Simulation summary

compound & symmetry & case & method & remark & result \\
\hline
ScAgSnS4 & Imma & - & r²SCAN & - & a 7.580 angstrom; lattice parameter b 7.641 angstrom; lattice parameter c 10.77 angstrom \\
Al2 Au1 Ca1 & Cmcm & - & PBEsol & - & bulk modulus K 76 GPa \\
Cu5 Pt7 & C2 & Ga-for-Pt substitution (site 3 of 5), substituted fraction x = 1/21 & r²SCAN & - & substitution energy -1.22 eV \\
As1 O3 Sb1 & - & neutral Sb monovacancy in a sheet, 30-atom supercell & r²SCAN+D3(BJ)-ATM & - & total spin moment m$_s$ of the cell 1 μB; largest single-site spin moment (m$_{max}$) 0.234 μB \\
Al1 Ba1 Pd1 Si2 & I$\bar{4}$m2 & - & LDA & - & electronic density of states near the Fermi level (within about 0.2 eV) 0.277 states/eV per atom \\
Ag2 Au2 Mg3 & R$\bar{3}$m & (0001)-oriented surface, 6.7 Å thick film & LDA & - & workfunction 3.93 eV \\
Br2 Co1 O3 Sb2 & - & Pb-for-Sb substitution in a sheet, 25% Pb-doped & r²SCAN+rVV10 & not the ground state; doubtful & workfunction 5.78 eV \\
As1 Ga4 P1 Sb2 & I$\bar{4}$ & N-for-P substitution, substituted fraction x = 1/4 & r²SCAN & - & a 5.805 angstrom; lattice parameter c 11.42 angstrom; mean distance between the dopant and its 4 nearest neighbours 2.049 angstrom; volume change per atom -3.280 % \\
C6 N6 Ni1 Pt1 & Fm$\bar{3}$m & neutral C-on-N antisite, 28-atom supercell & PBEsol & - & total spin moment m$_s$ of the cell 3 μB; largest single-site spin moment (m$_{max}$) 1.550 μB \\
B3 C1 V3 & Cmcm & - & r²SCAN-L & doubtful: it includes the strain energy of another functional's geometry & enthalpy of formation -0.73 eV/atom \\
HfTiPt2Se8 & - & Al substituting for Pt (site 1 of 2) in a sheet, 1 in 4 & r²SCAN & - & workfunction 5.87 eV \\
rhombohedral perovskite LaGaO$_3$ & - & W-for-Ga substitution, substituted fraction x = 1/8 & BLYP & - & total spin moment m$_s$ of the cell 3 μB; largest single-site spin moment (m$_{max}$) 1.837 μB \\
Cu4 La1 Pt1 & P$\bar{6}$m2 & - & r²SCAN+rVV10 & - & electronic density of states near the Fermi level (within about 0.4 eV) 0.446 states/eV per atom \\
Ag1 Bi1 Hg3 O6 & R$\bar{3}$c & - & WC & doubtful: it includes the strain energy of another functional's geometry & enthalpy of formation -0.48 eV/atom \\
Zr6RuIn & R-3 & (10-10) surface, 9.3 Å film & r²SCAN & - & workfunction 3.64 eV \\
Ca5 O6 Zn1 & C2/m & - & r²SCAN & doubtful & direction-averaged hole mass m$_h$ (harmonic mean) 1.251 mₑ \\
Hg1 S3 Sn2 & I4/mmm & (100)-oriented surface, 3.9 Å thick film & r²SCAN & - & surface formation energy 0.15 J m-2 \\
As1 Cr1 Se1 & P2$_1$3 & - & r²SCAN & doubtful & electron effective mass 0.42 mₑ \\
Rb1 S2 Sb1 & P$\bar{1}$ & As-for-S substitution (site 4 of 4), substituted fraction x = 1/16 & r²SCAN+D3(BJ)-ATM & doubtful & calculated widest DOS gap near the Fermi level E$_F$ 1.123 eV \\
As3 B7 P2 Sb2 & R3m & Ni-for-B substitution (next to 1 As and 3 P), substituted fraction x = 1/28 & r²SCAN & - & a 3.447 angstrom; lattice parameter c 59.09 angstrom; mean distance between the dopant and its 4 nearest neighbours 2.187 angstrom; volume change per atom 1.020 % \\
Nb1 O5 Ta1 & P2$_1$/m & (010)-oriented surface, 9.6 Å thick film & vdW-DF-cx & - & calculated band gap 2.08 eV \\
Mo1 O2 Sc1 & R$\bar{3}$m & (10$\bar{1}$0)-oriented surface, 8.7 Å thick film & r²SCAN & doubtful: the cells may differ in a second way, such as a distortion that only some of them made, so their differences needn't come from the stated change & electronic density of states near the Fermi level (within about 0.2 eV) 0.354 states/eV per atom \\
Mg3 Zr4 & I4/mmm & - & EAM (force field) & - & Voigt–Reuss–Hill shear modulus 28.65 GPa; Young's modulus (Voigt–Reuss–Hill average) 76.75 GPa; second-order elastic constant C$_{11}$ 139.5 GPa; second-order elastic constant C$_{12}$ 41.28 GPa; second-order elastic constant C$_{13}$ 66.21 GPa; second-order elastic constant C$_{33}$ 94.67 GPa \\
In1 Np2 Pt2 & P4/mbm & - & PBEsol & not the ground state & electronic density of states near the Fermi level (within about 0.2 eV) 3.164 states/eV per atom; spin polarization ratio near the Fermi energy 81.54 %; largest single-site spin moment (m$_{max}$) 3.290 μB \\
C1 La6 O5 & C2/m & neutral O monovacancy (site 3 of 3), 36-atom supercell, referenced to the pure elements & SevenNet-0 (machine-learned potential) & - & E$_f$ 6.22 eV \\
Al4 Co1 Ni2 & R$\bar{3}$m & (0001)-oriented surface, 12.9 Å thick film & r²SCAN & - & surface formation energy 1.75 J m-2 \\
S1 Ti1 & I4$_1$md & Bi-for-Ti substitution, substituted fraction x = 1/18 & LDA & doubtful & total spin moment m$_s$ of the cell 0.002 μB; largest single-site spin moment (m$_{max}$) 0.000 μB \\
ordered InP$_{0.6}$Sb$_{0.4}$ & C2 & neutral P monovacancy (site 2 of 2), 40-atom supercell & r²SCAN & - & calculated widest DOS gap near the Fermi level E$_F$ 0.236 eV; calculated HOMO-LUMO energy gap ΔE$_{HL}$ 0.000 eV \\
Cu1 Ga4 Y5 & P4/mmm & (110)-oriented surface, 4.9 Å thick film & PBEsol & - & surface formation energy 1.13 J m-2 \\
Ag1 In1 Se2 & R$\bar{3}$m & Mn-for-Ag substitution, 25% Mn-doped & r²SCAN & - & a 3.978 angstrom; lattice parameter c 19.65 angstrom; mean distance between the dopant and its 6 nearest neighbours 2.772 angstrom; volume change per atom -0.540 % \\
Fe2 Hf3 In1 & P4/mmm & - & PBEsol & - & bulk modulus K 138 GPa \\
Al2 Ga3 Y1 & P$\bar{3}$m1 & (10$\bar{1}$0)-oriented surface, 11.7 Å thick film & MS0 & - & calculated band gap 0.00 eV \\